DFT results

Formula & Case & Theory & Remark & Result \\
\hline
Si(111) with one H on each top Si atom & etch step (*Si)2Si(OH)2 + OH(g) → (*Si)Si(OH)3 + *Si• (OH• breaking the Si-Si back bond; once the site has reacted with 1 H2O), 1.15 nm² supercell & r²SCAN+rVV10 & the path was followed in a higher electronic state & ΔE_ZPE for the reaction, from isolated reactants to product 0.12 eV \\
clean Ru(0001) & C atom (bonded to 3 H and C; one of 4 alike) of intact adsorbed SiH2(NEt2)2, coverage = 0.63/nm2 & r²SCAN+rVV10 & at best metastable, as a reacted form is lower & min. C-H bond distance 1.09 Å; max. C-H bond distance 1.10 Å; carbon–carbon bond length 1.52 Å; Δz above the uppermost heavy atom of the adsorbate-free surface 3.2 Å \\
amorphous InGaZnO4 with 6.9 OH per nm² & band of the bend of OH bonded to Ga (one mode per cell) at the reacting site before the step O-SnMe3* + H2O → O-SnMe2(OH)* + CH4 (earlier: SnMe4 binds at O-H and loses Me as CH4), 1.2 nm² cell & DFT (PBEsol) & not checked against measurements; one small patch, and a learned potential made the glass; rough, from few k-points & infrared intensity per cell, sum of the two in-plane polarizations 90 km/mol \\
near-interface O vacancy complexed with 2 H atoms at a-Al₂O₃/β-Ga₂O₃(2̄01) & 3.3 Å into β-Ga₂O₃ from interface 1 & HISS & one site in one model; one charge is only metastable; the passivant doesn't stay bonded at the defect; includes a wider rearrangement of the stack; its depth differs with its charge; the same calculation in HSE06 missed its lab check & (+3/+2) charge transition level above the VBM of β-Ga₂O₃ -0.08 eV \\